Relaxed structures from a DFT study of interstitial B at the Si core of the basal 90° Shockley partial in SiC (P63mc)

They can include metastable forms and reference structures, such as a clean host or a free molecule. Learned potentials proposed many of the starting structures, and made any amorphous part.

The defect in the dipole's cell (BC448Si448, charge +3), relaxed in r2SCAN:
897
Lattice="19.5527 -20.1928 -1.5565 17.7566 20.1928 1.5522 0 0 12.3107" pbc="T T T"
Si 8.974 -2.385 -0.185
C 8.889 -5.503 -0.065
C 17.592 -17.964 -0.008
Si 19.387 -17.339 -0.005
C 19.459 -15.447 -0.009
Si 15.954 -14.784 -0.011
Si 21.25 -14.823 -0.01
C 15.973 -12.901 -0.012
C 21.285 -12.921 -0.013
Si 14.213 -12.262 -0.014
Si 19.515 -12.287 -0.011
Si 24.854 -12.315 -0.02
C 14.205 -10.397 -0.015
C 19.52 -10.396 -0.011
C 24.865 -10.399 -0.015
Si 12.43 -9.784 -0.019
Si 17.742 -9.765 -0.012
Si 23.082 -9.763 -0.012
Si 28.434 -9.769 -0.018
C 12.411 -7.915 -0.022
C 17.719 -7.873 -0.01
C 23.073 -7.848 -0.009
C 28.441 -7.83 -0.014
Si 8.882 -7.349 -0.039
Si 14.17 -7.28 -0.013
Si 19.486 -7.245 -0.008
Si 24.853 -7.215 -0.011
Si 30.236 -7.215 -0.017
C 14.129 -5.405 -0.008
C 19.433 -5.353 -0.005
C 24.823 -5.293 -0.006
C 30.261 -5.281 -0.018
Si 10.643 -4.885 -0.02
Si 5.41 -4.811 -0.022
Si 15.871 -4.748 -0.004
Si 21.193 -4.715 -0.005
Si 26.607 -4.656 -0.007
Si 32.096 -4.703 -0.009
C 10.653 -3.055 -0.008
C 5.492 -2.926 -0.019
C 15.773 -2.857 0.005
C 21.08 -2.817 -0.003
C 32.18 -2.799 -0.006
C 26.554 -2.693 0.013
Si 13.985 -2.253 0.006
Si 3.794 -2.238 0.012
Si 19.254 -2.202 0.001
Si 24.635 -2.141 0.009
Si 30.421 -2.117 -0.011
C 13.785 -0.366 0.031
C 19.048 -0.316 0.009
C 24.31 -0.264 0
C 36.018 -0.304 -0.001
C 30.841 -0.244 0.032
C 4.057 -0.346 0.073
Si 5.937 0.243 0.124
Si 11.989 0.229 0.073
Si 9.406 0.204 1.202
C 8.072 -3.027 1.362
C 8.969 2.095 1.414
C 20.239 -17.98 1.538
C 22.123 -15.466 1.531
C 16.81 -15.431 1.528
Si 23.924 -14.853 1.523
Si 18.594 -14.805 1.529
C 13.327 -12.877 1.524
C 18.624 -12.911 1.527
C 23.954 -12.94 1.521
Si 16.861 -12.277 1.527
Si 22.18 -12.298 1.526
C 11.549 -10.407 1.521
C 16.86 -10.397 1.526
C 22.19 -10.396 1.527
C 27.539 -10.409 1.52
Si 9.772 -9.801 1.516
Si 15.085 -9.771 1.526
Si 20.407 -9.765 1.528
Si 25.76 -9.763 1.524
C 9.764 -7.941 1.507
C 15.062 -7.892 1.525
C 20.389 -7.863 1.53
C 25.76 -7.832 1.528
Si 11.528 -7.321 1.523
Si 16.822 -7.256 1.529
Si 22.162 -7.234 1.531
Si 27.546 -7.203 1.527
C 6.257 -5.456 1.514
C 11.508 -5.463 1.528
C 16.771 -5.371 1.534
C 22.116 -5.334 1.534
C 27.549 -5.257 1.531
Si 8.03 -4.875 1.456
Si 13.24 -4.785 1.53
Si 18.522 -4.729 1.535
Si 23.883 -4.691 1.533
Si 29.383 -4.669 1.532
C 2.892 -2.872 1.542
C 13.167 -2.896 1.543
C 18.411 -2.834 1.542
C 23.774 -2.789 1.537
C 29.435 -2.724 1.535
Si 6.374 -2.358 1.526
Si 11.395 -2.31 1.527
Si 27.588 -2.267 1.535
Si 16.604 -2.217 1.546
Si 21.923 -2.184 1.539
Si 33.144 -2.18 1.538
C 21.694 -0.298 1.541
C 33.423 -0.287 1.542
C 28.272 -0.168 1.538
B 26.888 -0.031 1.539
Si 19.882 0.328 1.545
Si 35.209 0.337 1.546
Si 25.002 0.473 1.539
Si 30.092 0.452 1.539
C 19.724 2.219 1.544
C 24.95 2.324 1.539
C 30.097 2.319 1.539
Si 5.187 2.796 1.546
Si 10.752 2.757 1.516
Si 16.149 2.823 1.548
Si 21.459 2.869 1.541
Si 31.897 2.917 1.54
Si 26.68 2.963 1.538
C 5.251 4.697 1.536
C 10.688 4.66 1.531
C 16.067 4.712 1.543
C 21.396 4.747 1.54
C 26.674 4.817 1.537
C 31.929 4.79 1.54
Si 7.059 5.305 1.509
Si 12.469 5.315 1.54
Si 17.833 5.357 1.542
Si 23.141 5.405 1.538
Si 28.426 5.476 1.538
C 7.078 7.229 1.526
C 12.444 7.227 1.54
C 17.798 7.25 1.541
C 23.119 7.278 1.537
C 28.424 7.328 1.536
Si 10.655 7.85 1.537
Si 16.011 7.87 1.542
Si 21.339 7.89 1.539
Si 26.65 7.925 1.534
C 10.658 9.773 1.541
C 16.007 9.765 1.543
C 21.33 9.764 1.539
C 26.643 9.778 1.53
Si 14.23 10.4 1.543
Si 19.557 10.396 1.541
Si 24.866 10.388 1.534
C 14.252 12.309 1.545
C 19.573 12.286 1.543
C 24.866 12.251 1.532
Si 16.044 12.926 1.546
Si 21.348 12.899 1.54
C 16.098 14.822 1.549
C 21.39 14.78 1.542
Si 17.898 15.447 1.55
C 11.155 -0.421 1.594
C 1.349 -0.317 1.555
C 16.392 -0.332 1.565
Si 3.16 0.302 1.57
Si 14.566 0.285 1.587
C 3.357 2.194 1.553
C 14.381 2.178 1.552
C 18.009 17.345 1.557
Si 16.267 17.992 1.556
C 6.746 -0.522 1.759
C 8.277 -0.527 2.472
Si 8.808 -2.356 2.906
Si 8.882 -7.336 3.041
C 8.878 -5.479 3.018
Si 10.617 -4.829 3.049
C 30.841 -0.243 3.046
Si 7.944 2.718 2.972
C 7.955 4.642 3.026
C 17.58 -17.964 3.071
Si 19.378 -17.339 3.073
C 19.455 -15.448 3.069
Si 15.957 -14.777 3.067
Si 21.247 -14.823 3.067
C 15.976 -12.898 3.066
C 21.283 -12.921 3.065
Si 14.212 -12.27 3.066
Si 19.513 -12.288 3.067
Si 24.856 -12.317 3.058
C 14.206 -10.403 3.064
C 19.519 -10.397 3.067
C 24.866 -10.401 3.063
Si 12.432 -9.789 3.06
Si 17.742 -9.766 3.067
Si 23.083 -9.763 3.066
Si 28.433 -9.769 3.061
C 12.417 -7.925 3.057
C 17.718 -7.874 3.068
C 23.074 -7.848 3.069
C 28.441 -7.83 3.067
Si 14.172 -7.281 3.062
Si 19.485 -7.245 3.07
Si 24.853 -7.215 3.069
Si 30.236 -7.215 3.072
C 14.132 -5.406 3.065
C 19.433 -5.353 3.074
C 24.823 -5.293 3.071
C 30.261 -5.281 3.08
Si 5.411 -4.817 3.064
Si 15.87 -4.746 3.072
Si 21.193 -4.715 3.075
Si 26.607 -4.656 3.071
Si 32.096 -4.703 3.074
C 5.497 -2.94 3.073
C 10.575 -2.936 3.057
C 15.769 -2.854 3.082
C 21.081 -2.817 3.081
C 32.18 -2.799 3.079
C 26.554 -2.693 3.057
Si 3.788 -2.248 3.082
Si 13.976 -2.247 3.088
Si 19.256 -2.202 3.082
Si 24.634 -2.141 3.065
Si 30.421 -2.117 3.084
C 13.698 -0.366 3.143
C 3.973 -0.35 3.114
C 19.055 -0.316 3.085
C 24.309 -0.263 3.079
C 36.025 -0.304 3.095
Si 5.769 0.24 3.148
Si 0.524 0.321 3.104
Si 17.243 0.312 3.093
Si 22.495 0.356 3.085
Si 32.613 0.364 3.07
C 6.07 2.131 3.069
C 11.662 2.12 3.087
C 17.07 2.204 3.085
C 22.354 2.243 3.08
C 32.719 2.257 3.078
C 27.543 2.403 3.111
Si 2.497 2.831 3.096
Si 13.45 2.783 3.091
Si 18.818 2.845 3.081
Si 24.068 2.924 3.087
Si 34.506 2.877 3.08
Si 29.3 3.032 3.079
C 13.377 4.682 3.081
C 18.74 4.729 3.08
C 24.035 4.787 3.079
C 29.306 4.863 3.072
Si 9.76 5.277 3.065
Si 15.154 5.335 3.082
Si 20.494 5.377 3.078
Si 25.782 5.445 3.073
Si 31.081 5.452 3.077
C 9.759 7.208 3.075
C 15.122 7.239 3.081
C 20.463 7.261 3.077
C 25.772 7.305 3.072
Si 7.979 7.857 3.068
Si 13.333 7.858 3.081
Si 18.68 7.88 3.079
Si 23.992 7.907 3.073
Si 29.312 7.93 3.076
C 13.332 9.768 3.082
C 18.673 9.765 3.08
C 23.984 9.768 3.073
Si 11.554 10.413 3.08
Si 16.899 10.398 3.081
Si 22.21 10.392 3.077
C 11.569 12.345 3.084
C 16.92 12.297 3.084
C 22.217 12.27 3.078
Si 13.372 12.944 3.085
Si 18.702 12.917 3.083
Si 23.99 12.871 3.07
C 13.416 14.848 3.088
C 18.755 14.806 3.087
Si 20.543 15.427 3.084
Si 15.233 15.46 3.089
C 15.341 17.359 3.095
Si 18.918 17.978 3.097
Si 11.818 0.22 3.189
Si 27.887 0.652 3.496
Si 8.341 0.213 4.294
C 8.059 -3.006 4.496
Si 30.031 0.541 4.496
C 8.797 2.082 4.504
C 20.23 -17.979 4.612
C 22.12 -15.465 4.605
C 16.804 -15.434 4.606
Si 23.922 -14.852 4.598
Si 18.589 -14.808 4.608
C 13.321 -12.89 4.603
C 18.622 -12.914 4.606
C 23.954 -12.94 4.597
Si 16.859 -12.279 4.606
Si 22.179 -12.299 4.603
C 11.549 -10.409 4.598
C 16.859 -10.398 4.606
C 22.19 -10.396 4.605
C 27.539 -10.411 4.597
Si 9.773 -9.803 4.59
Si 15.084 -9.772 4.604
Si 20.408 -9.764 4.606
Si 25.76 -9.764 4.602
C 9.765 -7.944 4.579
C 15.061 -7.891 4.603
C 20.391 -7.862 4.608
C 25.759 -7.834 4.606
Si 11.527 -7.319 4.586
Si 16.821 -7.256 4.607
Si 22.165 -7.232 4.609
Si 27.543 -7.198 4.607
C 6.258 -5.462 4.596
C 11.507 -5.457 4.581
C 16.769 -5.372 4.611
C 22.121 -5.329 4.612
C 27.534 -5.25 4.613
Si 8.021 -4.866 4.555
Si 13.246 -4.796 4.604
Si 18.52 -4.729 4.613
Si 23.892 -4.685 4.617
Si 29.341 -4.621 4.608
C 2.893 -2.866 4.624
C 13.181 -2.917 4.615
C 18.409 -2.835 4.618
C 23.802 -2.773 4.623
C 29.336 -2.624 4.605
Si 11.414 -2.363 4.627
Si 6.378 -2.299 4.609
Si 16.605 -2.218 4.621
Si 21.934 -2.182 4.621
Si 33.138 -2.179 4.616
Si 27.397 -2.095 4.642
C 16.404 -0.332 4.628
C 21.696 -0.298 4.625
C 33.374 -0.284 4.626
Si 14.591 0.288 4.643
Si 19.879 0.33 4.626
Si 35.18 0.339 4.629
Si 25.079 0.403 4.613
C 3.371 2.188 4.638
C 14.397 2.181 4.625
C 19.719 2.219 4.621
C 24.955 2.289 4.62
C 30.135 2.385 4.61
Si 10.683 2.684 4.6
Si 5.207 2.781 4.63
Si 16.156 2.826 4.623
Si 21.452 2.871 4.617
Si 31.907 2.944 4.616
Si 26.648 3.008 4.631
C 10.655 4.62 4.611
C 5.258 4.687 4.616
C 16.071 4.714 4.62
C 21.393 4.75 4.615
C 26.661 4.845 4.622
C 31.939 4.807 4.615
Si 7.066 5.291 4.588
Si 12.452 5.295 4.617
Si 17.836 5.358 4.619
Si 23.134 5.42 4.61
Si 28.427 5.463 4.619
C 7.081 7.221 4.604
C 12.436 7.216 4.618
C 17.8 7.251 4.618
C 23.116 7.288 4.611
C 28.426 7.32 4.616
Si 10.653 7.85 4.614
Si 16.012 7.87 4.619
Si 21.336 7.893 4.615
Si 26.65 7.924 4.61
C 10.658 9.773 4.617
C 16.008 9.765 4.62
C 21.328 9.766 4.616
C 26.643 9.776 4.606
Si 14.231 10.401 4.62
Si 19.556 10.397 4.619
Si 24.867 10.389 4.61
C 14.252 12.311 4.623
C 19.571 12.286 4.622
C 24.867 12.256 4.608
Si 16.044 12.926 4.624
Si 21.347 12.899 4.618
C 16.099 14.823 4.628
C 21.389 14.779 4.621
Si 17.899 15.448 4.628
C 18.01 17.346 4.636
Si 16.268 17.992 4.637
C 6.596 -0.403 4.689
C 1.363 -0.318 4.653
C 26.865 -0.238 4.733
Si 3.187 0.297 4.674
C 11.025 -0.534 4.837
C 9.484 -0.554 5.514
Si 8.975 -2.385 5.971
C 17.573 -17.966 6.148
C 19.454 -15.45 6.147
Si 15.944 -14.791 6.144
Si 21.247 -14.825 6.145
C 15.969 -12.906 6.143
C 21.283 -12.923 6.143
Si 14.207 -12.273 6.142
Si 19.514 -12.289 6.144
Si 24.854 -12.316 6.135
C 14.203 -10.403 6.141
C 19.52 -10.397 6.144
C 24.865 -10.401 6.14
Si 12.429 -9.785 6.137
Si 17.742 -9.766 6.144
Si 23.082 -9.763 6.143
Si 28.434 -9.771 6.137
C 12.411 -7.915 6.133
C 17.719 -7.874 6.145
C 23.074 -7.849 6.147
C 28.442 -7.835 6.141
Si 8.882 -7.35 6.116
Si 14.169 -7.28 6.142
Si 19.485 -7.245 6.147
Si 24.854 -7.214 6.147
Si 30.236 -7.216 6.136
C 8.889 -5.503 6.091
C 14.129 -5.405 6.147
C 30.26 -5.289 6.132
Si 10.643 -4.885 6.135
Si 5.41 -4.812 6.133
Si 32.086 -4.697 6.144
C 10.653 -3.055 6.147
C 5.492 -2.926 6.137
C 32.163 -2.787 6.141
Si 30.388 -2.121 6.134
C 30.659 -0.222 6.1
Si 32.518 0.377 6.136
C 11.689 2.122 6.143
Si 7.955 2.722 6.091
Si 24.046 2.952 6.142
C 7.959 4.645 6.126
C 24.026 4.809 6.143
Si 9.76 5.28 6.145
C 25.768 7.321 6.15
Si 7.979 7.857 6.145
Si 23.991 12.868 6.15
Si 19.376 -17.342 6.151
C 19.432 -5.353 6.151
C 24.826 -5.295 6.153
Si 15.871 -4.748 6.151
Si 21.191 -4.715 6.152
Si 26.613 -4.647 6.169
C 15.773 -2.857 6.16
C 21.077 -2.817 6.155
C 26.563 -2.703 6.203
Si 13.985 -2.253 6.161
Si 3.794 -2.238 6.168
Si 19.252 -2.201 6.158
Si 24.651 -2.136 6.181
C 13.785 -0.366 6.186
C 4.059 -0.346 6.23
C 19.044 -0.315 6.164
C 35.998 -0.303 6.17
C 24.315 -0.249 6.17
Si 11.989 0.229 6.228
Si 0.502 0.323 6.179
Si 17.229 0.312 6.172
Si 22.498 0.363 6.166
C 6.102 2.14 6.185
C 17.066 2.204 6.165
C 22.344 2.249 6.154
C 32.699 2.257 6.155
C 27.498 2.362 6.175
Si 2.49 2.833 6.17
Si 13.463 2.795 6.155
Si 18.816 2.845 6.161
Si 34.492 2.873 6.16
Si 29.277 2.963 6.165
C 13.382 4.688 6.156
C 18.74 4.729 6.158
C 29.29 4.819 6.158
Si 15.158 5.339 6.157
Si 20.494 5.378 6.156
Si 31.069 5.432 6.156
Si 25.77 5.469 6.15
C 9.76 7.21 6.152
C 15.124 7.24 6.157
C 20.463 7.262 6.155
Si 13.334 7.857 6.156
Si 18.68 7.88 6.157
Si 23.988 7.913 6.151
Si 29.312 7.929 6.154
C 13.334 9.766 6.157
C 18.672 9.765 6.158
C 23.982 9.772 6.15
Si 11.556 10.409 6.157
Si 16.898 10.398 6.16
Si 22.208 10.394 6.155
C 11.574 12.334 6.16
C 16.919 12.298 6.163
C 22.217 12.27 6.156
Si 13.372 12.943 6.163
Si 18.702 12.918 6.162
C 13.418 14.848 6.167
C 18.755 14.808 6.166
Si 20.543 15.43 6.164
Si 15.232 15.462 6.167
C 15.336 17.363 6.172
Si 18.919 17.979 6.18
Si 5.938 0.243 6.28
Si 27.264 0.555 6.372
Si 9.406 0.204 7.358
C 8.073 -3.027 7.518
Si 8.03 -4.875 7.611
C 8.969 2.095 7.569
C 20.234 -17.981 7.69
C 22.121 -15.467 7.685
C 16.804 -15.434 7.683
Si 23.923 -14.854 7.677
Si 18.589 -14.807 7.684
C 13.321 -12.89 7.681
C 18.622 -12.913 7.682
C 23.954 -12.941 7.676
Si 16.859 -12.279 7.681
Si 22.18 -12.299 7.681
C 11.549 -10.408 7.676
C 16.859 -10.399 7.681
C 22.19 -10.397 7.682
C 27.54 -10.411 7.676
Si 9.772 -9.801 7.672
Si 15.085 -9.773 7.679
Si 20.408 -9.765 7.683
Si 25.76 -9.765 7.679
C 9.764 -7.941 7.663
C 15.062 -7.893 7.679
C 20.389 -7.864 7.686
C 25.761 -7.837 7.684
Si 11.528 -7.321 7.678
Si 16.821 -7.257 7.684
Si 22.163 -7.234 7.686
Si 27.548 -7.205 7.683
C 6.257 -5.456 7.67
C 11.508 -5.463 7.684
C 16.77 -5.372 7.689
C 22.115 -5.334 7.689
C 27.556 -5.276 7.687
Si 13.24 -4.785 7.685
Si 18.52 -4.729 7.691
Si 23.883 -4.69 7.689
Si 29.386 -4.673 7.687
C 2.89 -2.872 7.698
C 13.167 -2.896 7.699
C 18.409 -2.834 7.697
C 23.77 -2.787 7.692
C 29.454 -2.766 7.691
Si 6.375 -2.358 7.682
Si 11.395 -2.31 7.682
Si 16.603 -2.217 7.702
Si 21.923 -2.181 7.694
Si 33.109 -2.178 7.693
Si 27.66 -2.149 7.691
C 11.156 -0.421 7.749
C 1.348 -0.318 7.711
C 16.39 -0.331 7.721
C 21.684 -0.295 7.696
C 28.201 -0.279 7.692
C 33.306 -0.278 7.697
Si 3.159 0.302 7.726
Si 14.565 0.285 7.743
Si 19.877 0.33 7.7
Si 35.151 0.34 7.702
Si 29.935 0.404 7.694
Si 25.041 0.571 7.697
C 3.356 2.193 7.708
C 14.382 2.178 7.708
C 19.721 2.221 7.699
C 30.084 2.28 7.694
C 24.898 2.409 7.695
Si 5.187 2.795 7.701
Si 10.753 2.757 7.672
Si 16.149 2.823 7.704
Si 21.454 2.873 7.697
Si 31.867 2.901 7.696
Si 26.634 3.052 7.694
C 5.25 4.697 7.691
C 10.689 4.66 7.686
C 16.068 4.713 7.698
C 21.394 4.751 7.695
C 31.918 4.777 7.695
C 26.658 4.874 7.693
Si 7.059 5.305 7.664
Si 12.469 5.315 7.695
Si 17.834 5.357 7.697
Si 23.136 5.416 7.694
Si 28.428 5.468 7.693
C 7.078 7.229 7.681
C 12.444 7.227 7.696
C 17.799 7.251 7.696
C 23.118 7.287 7.692
C 28.427 7.322 7.692
Si 10.656 7.85 7.692
Si 16.011 7.87 7.697
Si 21.337 7.893 7.694
Si 26.651 7.927 7.69
C 10.659 9.772 7.695
C 16.007 9.765 7.698
C 21.328 9.766 7.694
C 26.644 9.78 7.685
Si 14.23 10.4 7.699
Si 19.556 10.398 7.697
Si 24.865 10.388 7.689
C 14.251 12.311 7.702
C 19.572 12.287 7.699
C 24.866 12.251 7.687
Si 16.042 12.928 7.702
Si 21.348 12.9 7.696
C 16.095 14.825 7.707
C 21.39 14.78 7.698
Si 17.895 15.449 7.706
C 18.002 17.347 7.715
Si 16.257 17.993 7.715
C 6.748 -0.523 7.915
C 8.278 -0.527 8.628
Si 27.258 0.555 9.01
Si 8.809 -2.357 9.061
Si 7.944 2.718 9.127
C 17.58 -17.964 9.223
Si 19.378 -17.339 9.226
C 19.455 -15.448 9.223
Si 15.957 -14.778 9.222
Si 21.247 -14.823 9.222
C 15.976 -12.898 9.221
C 21.283 -12.921 9.22
Si 14.212 -12.27 9.218
Si 19.514 -12.288 9.221
Si 24.856 -12.317 9.213
C 14.206 -10.403 9.217
C 19.519 -10.397 9.222
C 24.866 -10.402 9.218
Si 12.432 -9.789 9.215
Si 17.742 -9.766 9.221
Si 23.083 -9.764 9.221
Si 28.434 -9.77 9.217
C 12.417 -7.925 9.212
C 17.718 -7.875 9.223
C 23.074 -7.849 9.224
C 28.442 -7.835 9.223
Si 8.882 -7.336 9.197
Si 14.172 -7.281 9.217
Si 19.485 -7.245 9.225
Si 24.854 -7.214 9.222
Si 30.236 -7.216 9.23
C 8.878 -5.479 9.174
C 14.132 -5.406 9.22
C 19.432 -5.354 9.229
C 24.826 -5.295 9.223
C 30.259 -5.289 9.241
Si 5.411 -4.817 9.219
Si 10.617 -4.829 9.204
Si 15.87 -4.746 9.228
Si 21.192 -4.715 9.228
Si 32.086 -4.697 9.232
Si 26.613 -4.647 9.205
C 5.498 -2.94 9.228
C 10.575 -2.936 9.212
C 15.768 -2.854 9.237
C 21.078 -2.817 9.233
C 32.162 -2.787 9.242
C 26.563 -2.702 9.177
Si 3.789 -2.248 9.237
Si 13.976 -2.247 9.243
Si 19.254 -2.201 9.236
Si 24.65 -2.136 9.204
Si 30.388 -2.121 9.248
C 19.051 -0.315 9.24
C 36.005 -0.303 9.234
C 24.311 -0.25 9.221
Si 17.241 0.312 9.248
Si 22.496 0.362 9.228
C 6.071 2.131 9.224
C 11.662 2.12 9.243
C 17.07 2.204 9.241
C 22.344 2.249 9.239
C 32.699 2.258 9.237
C 27.498 2.362 9.211
Si 2.494 2.83 9.249
Si 13.451 2.783 9.247
Si 18.818 2.846 9.238
Si 34.492 2.873 9.237
Si 24.046 2.952 9.248
Si 29.277 2.963 9.223
C 7.956 4.642 9.182
C 13.377 4.681 9.236
C 18.741 4.73 9.236
C 24.026 4.809 9.244
C 29.29 4.819 9.229
Si 9.76 5.277 9.22
Si 15.155 5.335 9.238
Si 20.495 5.378 9.235
Si 31.068 5.432 9.234
Si 25.77 5.469 9.235
C 9.759 7.208 9.23
C 15.122 7.239 9.236
C 20.464 7.262 9.234
C 25.767 7.321 9.23
Si 7.979 7.857 9.224
Si 13.333 7.858 9.236
Si 18.68 7.88 9.235
Si 23.988 7.913 9.232
Si 29.312 7.929 9.23
C 13.332 9.768 9.237
C 18.672 9.765 9.235
C 23.982 9.772 9.23
Si 11.554 10.414 9.235
Si 16.898 10.399 9.237
Si 22.209 10.394 9.233
C 11.568 12.345 9.239
C 16.919 12.298 9.24
C 22.217 12.271 9.233
Si 13.368 12.948 9.24
Si 18.701 12.918 9.239
Si 23.99 12.871 9.226
C 18.754 14.808 9.242
C 13.408 14.855 9.244
Si 20.542 15.427 9.24
Si 15.224 15.466 9.245
C 3.975 -0.35 9.267
C 13.698 -0.366 9.298
C 30.658 -0.222 9.288
Si 5.77 0.24 9.303
Si 11.818 0.22 9.345
Si 0.514 0.321 9.251
Si 32.517 0.377 9.256
C 15.318 17.371 9.25
Si 18.916 17.978 9.253
Si 8.341 0.213 10.449
Si 9.773 -9.802 10.747
C 9.765 -7.943 10.735
Si 11.527 -7.318 10.742
C 11.507 -5.457 10.737
Si 8.021 -4.866 10.71
C 8.059 -3.006 10.651
Si 27.396 -2.094 10.739
C 26.864 -0.238 10.652
C 8.797 2.082 10.659
Si 7.066 5.291 10.743
C 20.235 -17.978 10.765
C 22.121 -15.464 10.76
C 16.811 -15.431 10.762
Si 23.923 -14.851 10.752
Si 18.594 -14.805 10.763
C 13.327 -12.877 10.76
C 18.624 -12.912 10.761
C 23.954 -12.939 10.752
Si 16.861 -12.277 10.76
Si 22.18 -12.298 10.758
C 11.549 -10.408 10.753
C 16.859 -10.397 10.76
C 22.19 -10.396 10.76
C 27.539 -10.411 10.753
Si 15.085 -9.77 10.757
Si 20.408 -9.764 10.761
Si 25.76 -9.764 10.757
C 15.061 -7.89 10.758
C 20.391 -7.862 10.763
C 25.759 -7.834 10.761
Si 16.821 -7.256 10.762
Si 22.165 -7.232 10.763
Si 27.543 -7.198 10.758
C 6.258 -5.462 10.751
C 16.77 -5.371 10.766
C 22.121 -5.329 10.766
C 27.534 -5.25 10.76
Si 13.246 -4.796 10.759
Si 18.52 -4.729 10.768
Si 23.892 -4.685 10.761
Si 29.34 -4.621 10.766
C 2.893 -2.866 10.777
C 13.181 -2.918 10.771
C 18.409 -2.835 10.774
C 23.802 -2.774 10.762
C 29.336 -2.624 10.776
Si 11.414 -2.363 10.782
Si 6.378 -2.298 10.764
Si 16.605 -2.218 10.776
Si 21.933 -2.182 10.768
Si 33.138 -2.179 10.769
C 6.596 -0.403 10.844
C 1.363 -0.318 10.798
C 16.404 -0.332 10.784
C 21.695 -0.298 10.771
C 33.374 -0.284 10.766
Si 3.187 0.297 10.824
Si 14.591 0.288 10.799
Si 19.878 0.329 10.778
Si 35.18 0.339 10.771
Si 25.079 0.403 10.775
C 3.371 2.188 10.791
C 14.397 2.181 10.78
C 19.719 2.219 10.779
C 24.955 2.289 10.769
C 30.135 2.385 10.779
Si 10.683 2.684 10.755
Si 5.207 2.781 10.784
Si 16.156 2.826 10.779
Si 21.452 2.871 10.778
Si 31.907 2.943 10.776
Si 26.648 3.008 10.755
C 10.655 4.62 10.766
C 5.258 4.687 10.771
C 16.071 4.714 10.776
C 21.393 4.75 10.775
C 26.661 4.845 10.763
C 31.939 4.807 10.775
Si 12.452 5.294 10.772
Si 17.836 5.358 10.775
Si 23.134 5.42 10.777
Si 28.427 5.463 10.767
C 7.081 7.221 10.759
C 12.436 7.216 10.773
C 17.799 7.252 10.774
C 23.116 7.288 10.773
C 28.426 7.32 10.767
Si 10.653 7.85 10.769
Si 16.012 7.87 10.774
Si 21.336 7.893 10.773
Si 26.65 7.924 10.769
C 10.658 9.773 10.773
C 16.007 9.766 10.775
C 21.328 9.766 10.772
C 26.643 9.776 10.764
Si 14.231 10.402 10.775
Si 19.556 10.397 10.774
Si 24.867 10.389 10.767
C 14.251 12.312 10.777
C 19.572 12.286 10.776
C 24.867 12.255 10.764
Si 16.043 12.928 10.778
Si 21.347 12.899 10.774
C 16.095 14.826 10.781
C 21.389 14.778 10.776
Si 17.896 15.45 10.782
C 18.004 17.349 10.79
Si 16.258 17.993 10.789
Si 30.031 0.54 10.892
C 11.025 -0.534 10.993
C 9.484 -0.554 11.669
Si 27.887 0.651 11.889
Si 7.955 2.722 12.247
Si 0.513 0.323 12.325
Si 17.23 0.311 12.328
Si 22.496 0.356 12.308
Si 32.614 0.364 12.323
C 6.101 2.14 12.34
C 11.689 2.121 12.298
C 17.066 2.203 12.321
C 22.355 2.243 12.313
C 32.719 2.257 12.314
C 27.543 2.402 12.276
Si 2.493 2.834 12.324
Si 13.463 2.795 12.31
Si 18.816 2.844 12.318
Si 24.069 2.924 12.302
Si 34.506 2.877 12.317
Si 29.299 3.031 12.309
C 7.959 4.645 12.281
C 13.382 4.688 12.312
C 18.739 4.729 12.315
C 24.035 4.787 12.308
C 29.306 4.863 12.315
Si 9.76 5.28 12.3
Si 15.157 5.339 12.312
Si 20.494 5.376 12.313
Si 25.782 5.445 12.312
Si 31.081 5.452 12.312
C 9.76 7.21 12.307
C 15.124 7.24 12.313
C 20.463 7.261 12.312
C 25.772 7.305 12.308
Si 7.979 7.857 12.301
Si 13.334 7.857 12.311
Si 18.68 7.88 12.313
Si 23.992 7.907 12.31
Si 29.313 7.929 12.308
C 13.334 9.766 12.312
C 18.672 9.765 12.313
C 23.984 9.769 12.307
Si 11.556 10.409 12.313
Si 16.898 10.398 12.314
Si 22.21 10.392 12.31
C 11.574 12.334 12.318
C 16.919 12.298 12.316
C 22.218 12.269 12.311
Si 13.372 12.943 12.317
Si 18.702 12.918 12.316
Si 23.991 12.868 12.305
C 13.418 14.848 12.32
C 18.755 14.808 12.319
Si 20.543 15.43 12.318
Si 15.232 15.462 12.322
C 15.336 17.363 12.328
Si 18.919 17.979 12.332
